Simulation summary

When monoclinic Ca3NiPd [P21/m, monoclinic] is calculated with r2SCAN, the enthalpy of formation is -0.3 eV/atom.
When HfZrAl6 [I4mm] is calculated with r2SCAN, the enthalpy of formation is -0.5 eV/atom.